DFT results

Crystal & Case & Method & Remark & Result \\
\hline
N$_{2}$_ad → 2 N_ad on Ir(211) with a preadsorbed F layer of 11.0 atoms nm⁻² & simulation cell of 1.09 nm² in the surface plane & rev-vdW-DF2 & not checked against measurements; the layer rearranges into a higher form than its reference, and a lower one may exist & ΔE$_{rxn}$ (species adsorbed separately) 1.74 eV \\
a-HfO$_{2}$ with 6.7 F/nm² & reaction aniline → NHPh* + H* (by N-H scission), lateral cell area: 1.19 nm² & rev-vdW-DF2//r²SCAN+rVV10 & not checked against measurements; one patch of a glass that a learned potential made; the slab has a lower form & reaction energy with the products still adsorbed, referenced to the separated reactants -0.18 eV \\
elementary step Mo(cyclo[CCHCHCHCH])(CH$_{2}$CHCH$_{2}$)(CO)$_{2}$(ads) → Mo(CH$_{2}$CHCH$_{2}$)(CO)$_{2}$(ads) + cyclo[CCHCHCHCH](ads) on the Mo(111) surface & - & r²SCAN+rVV10//rev-vdW-DF2 & this method puts whole depositions too far uphill & ΔE$_{rxn}$ (species adsorbed separately) -1.05 eV \\
clean ruthenium (0001) surface & reaction SiH3(NiPr2) → SiH2(NiPr2)* + H* (SiH3(NiPr2) = (diisopropylamino)silane) at a full inhibitor layer of aniline (bound by aniline → C6H6N* + ½ H2; 1.9 per nm²), less one molecule per cell,, lateral cell area: 1.57 nm² & optB88-vdW//r²SCAN+rVV10 & not checked against measurements; other bonds change too & reaction energy with the products still adsorbed, referenced to the separated reactants -3.79 eV \\
clean tungsten (110) surface & reaction MoCp2H2 → MoH(C5H5)2* + H* (MoCp2H2 = bis(cyclopentadienyl)dihydridomolybdenum), lateral cell area: 1.13 nm² & RPBE//r²SCAN+rVV10 & not checked against measurements & reaction energy with the products still adsorbed, referenced to the separated reactants -2.85 eV \\
methyl-terminated amorphous SiO$_{2}$ with residual OH (2.8 Si-CH$_{3}$ and 1.4 OH per nm²), a model of SiOCH & reaction [C7H5O2]* + Ru(EtCp)2 → EtCp* + [C7H5O2]Ru(EtCp) (Ru(EtCp)2 = bis(ethylcyclopentadienyl)ruthenium) at a full inhibitor layer of benzoic acid (bound by PhCOOH + OH* → C7H5O2* + H2O; 0.7 per nm²), lateral cell area: 1.45 nm² & HSE06-D3(BJ)//r²SCAN+rVV10 & not checked against measurements; one patch of a glass that a learned potential made; the slab may have a lower form & reaction energy from the separated reactants to the separated products 2.85 eV \\
elementary step O$_{2}$* → 2O* on the Ni(111) surface & - & r²SCAN+rVV10//rev-vdW-DF2 & not checked against measurements & ΔE$_{rxn}$ (species adsorbed separately) -3.46 eV \\
reaction Al(CH3CH(CH2)CH3)3I* → Al(CH3CH(CH2)CH3)2I* + CH3CH(CH2)CH3* on Al-terminated γ-TiAl(110) & - & RPBE//rev-vdW-DF2 & this method puts whole depositions too far uphill & ΔE$_{rxn}$ (species adsorbed separately) -0.09 eV \\
amorphous Si$_{3}$N$_{4}$ with surface densities of 4.3 NH$_{2}$ and 4.3 NH per nm² & reaction pyrrole → NC4H4* + H* (by N-H scission, opening one of the surface's Si-N bonds), lateral cell area: 1.16 nm² & r²SCAN+rVV10 & not checked against measurements; its edge-sharing tetrahedra may be unusually reactive; one patch of a glass that a learned potential made; the slab has a lower form & E(adsorbed products) − E(separated reactants), with the surface annealed -0.71 eV \\
reaction AlH(hfac)* → Al(hfac)* + H* on Rh(111) & hfac: hexafluoroacetylacetonate & r²SCAN+rVV10//rev-vdW-DF2 & this method puts whole depositions too far uphill; the slab's lower magnetic state isn't used & ΔE$_{rxn}$ (species adsorbed separately) 0.02 eV \\
the reaction SiI3OC(CH3)(CHC(CH3)(O))* → acac* + SiI3* on Si-terminated NiSi2(111) & acac: acetylacetonate & r²SCAN+rVV10//rev-vdW-DF2 & not checked against measurements; a lower, chelated state may have been missed & ΔE$_{rxn}$ (species adsorbed separately) -0.28 eV \\
the reaction acac* → CH3C(O)CHC(CH2)O* + H* on Al/Sc-terminated Al3Sc(111) & acac: acetylacetonate & rev-vdW-DF2 & not checked against measurements & ΔE$_{rxn}$ (species adsorbed separately) -0.06 eV \\